With hybrid DFT (HSE06), we obtain for a missing S atom (VS) in chalcopyrite GaAgS2 [I-42d] a transition level (2+/0) above E_v of 0.86 eV, a transition level (2+/0) below E_c of 1.39 eV, an acceptor level (0/1-) above E_v of 1.82 eV and an acceptor level (0/1-) below E_c of 0.43 eV. With r2SCAN+rVV10, we obtain for nickel dissolved at low concentration in rhombohedral Bi (remark: it replaces Bi) a dissolution energy from the elemental solute of 1.77 eV, a ΔH_soln (at solute saturation) of 1.77 eV and a solute relaxation volume of -33.6 Å³ per solute atom. Calculations on H in an interstitial position (H_i) in tetragonal Cu2SrO2 [I41/amd] (growth conditions giving the lowest defect formation energy) with r2SCAN with HSE06 band edges yield a defect formation energy at the valence band maximum (q = +1) of 0.46 eV, a defect formation energy at the valence band maximum (q = 0) of 2.28 eV and a defect formation energy at the valence band maximum (q = -1) of 4.43 eV. With r2SCAN+rVV10 with HSE06 band edges, we obtain for S on P's site in K3AlP2 [P-1] (site 2i at 0.41 0.41 0.96, in the growth that favours it most) (remark: further charges may be stable) a defect formation energy at mid-gap of 0.30 eV.